{"formula": "tetragonal NbNaK2O4", "sg": "I-4", "xc": "SevenNet-l3i5 (machine-learned potential)", "mean atomic volume [Å3/atom]": 20.2}
{"formula": "Ca2CoNaN", "sg": "P4/mmm", "xc": "DFT-HSE06", "mean atomic volume [Å3/atom]": 19.4}
{"formula": "monoclinic Rh2K2Se3S", "sg": "Cm", "xc": "PET-OMat-S (machine-learned potential)", "mean atomic volume [Å3/atom]": 22.9}
{"formula": "monoclinic InGeTe3", "sg": "P2_1/m", "xc": "MACE-MPA-0 (machine-learned potential)", "remark": "doubtful: it relaxed to a cell whose proportions differ from the given one's by over 8%", "mean atomic volume [Å3/atom]": 33.5}
{"formula": "orthorhombic Ir3Ru2NiBa3Sb6", "sg": "F222", "xc": "PET-OMat-S (machine-learned potential)", "mean atomic volume [Å3/atom]": 25.2}
{"formula": "orthorhombic Al2GaCa", "sg": "Pnma", "xc": "DFT-PBEsol", "mean atomic volume [Å3/atom]": 21.3}
{"formula": "hexagonal GaZr6Sb2", "sg": "P-62m", "xc": "DFT-r2SCAN", "mean atomic volume [Å3/atom]": 22.0}
{"formula": "orthorhombic Ni6MgAs2P2", "sg": "Amm2", "xc": "DFT-PBEsol", "mean atomic volume [Å3/atom]": 12.4}
{"formula": "cubic PdPtZrSc", "sg": "F-43m", "xc": "PET-OMAD-S (machine-learned potential)", "mean atomic volume [Å3/atom]": 17.8}
{"formula": "orthorhombic Sn2SeTe", "sg": "Pmm2", "xc": "PET-OMat-S (machine-learned potential)", "mean atomic volume [Å3/atom]": 31.0}
{"formula": "TaWReS6", "sg": "Cm", "xc": "rVV10", "mean atomic volume [Å3/atom]": 18.8}
{"formula": "orthorhombic Ni3CoFe", "sg": "Cmcm", "xc": "MACE-MPA-0 (machine-learned potential)", "mean atomic volume [Å3/atom]": 11.2}